Calculated properties

At the r²SCAN+rVV10 level, Cs3Mn2GeCl9 [R3m] shows a mass density of 3.54 g/cc, a decomposition energy (negative if stable) of 18 meV/atom and a cohesive energy (E_coh) of 3.54 eV/atom.
According to DFT-PBEsol, LaAlSi [I41md] has a mass density of 4.83 g/cc and a total DOS at the Fermi energy of 0.10 per eV per atom.
At the r²SCAN+rVV10 level, Cs₂CdCl₂F₂ [I4/mmm] shows a mass density of 4.51 g/cc, a decomposition energy (negative if stable) of 14 meV/atom and a cohesive energy (E_coh) of 3.46 eV/atom.
According to DFT-r2SCAN, Eu₄Pd₇Ge₆ [Im-3m] has a mass density of 8.97 g/cc, a decomposition energy (negative if stable) of 66 meV/atom, a cohesive energy (E_coh) of 4.30 eV/atom and a total DOS at the Fermi energy of 0.83 per eV per atom.
At the DFT-PBE level, MnP-type molybdenum monoarsenide [Pnma] shows a mass density of 8.64 g/cc, a decomposition energy (negative if stable) of 51 meV/atom, a cohesive energy (E_coh) of 4.87 eV/atom and a total DOS at the Fermi energy of 0.58 per eV per atom.
At the DFT-r2SCAN level, BaBe₂B₂N₄ [Amm2] shows a mass density of 3.08 g/cc and a cohesive energy (E_coh) of 5.77 eV/atom.
At the DFT-r2SCAN level, Na₄Mg₅Se₅Cl₄ [I4/mmm] shows a mass density of 3.29 g/cc, a decomposition energy (negative if stable) of 22 meV/atom and a cohesive energy (E_coh) of 3.43 eV/atom.
According to DFT-r2SCAN, LaSnH [Cmcm] has a mass density of 6.73 g/cc, a decomposition energy (negative if stable) of -47 meV/atom, a cohesive energy (E_coh) of 4.01 eV/atom and a total DOS at the Fermi energy of 0.23 per eV per atom.
According to DFT-r2SCAN, LiSi₆S [R-3m] has a mass density of 2.21 g/cc, a decomposition energy (negative if stable) of 39 meV/atom and a cohesive energy (E_coh) of 4.41 eV/atom.
When GdH2 (Fm-3m) is measured, the density is 7.08 g/cm³. At the DFT-r2SCAN level, fluorite-type gadolinium dihydride shows a mass density of 7.16 g/cc, a decomposition energy (negative if stable) of -22 meV/atom, a cohesive energy (E_coh) of 3.64 eV/atom and a total DOS at the Fermi energy of 0.23 per eV per atom.
At the r²SCAN+rVV10 level, In₄Te₅ [P-3m1] shows a mass density of 6.60 g/cc, a decomposition energy (negative if stable) of 25 meV/atom, a cohesive energy (E_coh) of 2.97 eV/atom and a total DOS at the Fermi energy of 0.21 per eV per atom.
At the DFT-r2SCAN level, B2 HfRh shows a mass density of 13.63 g/cc, a decomposition energy (negative if stable) of 71 meV/atom, a cohesive energy (E_coh) of 6.82 eV/atom and a total DOS at the Fermi energy of 0.89 per eV per atom.
At the DFT-PBEsol level, CaEr2Hg6 [P6/mmm] shows a mass density of 12.72 g/cc and a total DOS at the Fermi energy of 0.54 per eV per atom.
At the DFT-r2SCAN level, Y₅Ga₃ [C2/m] shows a mass density of 5.17 g/cc, a decomposition energy (negative if stable) of 17 meV/atom, a cohesive energy (E_coh) of 4.24 eV/atom and a total DOS at the Fermi energy of 0.70 per eV per atom.
At the r²SCAN+rVV10 level, Na₂CuAs [Cmcm] shows a mass density of 3.76 g/cc, a decomposition energy (negative if stable) of -28 meV/atom and a cohesive energy (E_coh) of 2.81 eV/atom.
According to r²SCAN+D4, AlPS4 [P222] has a mass density of 2.02 g/cc and a decomposition energy (negative if stable) of 19 meV/atom.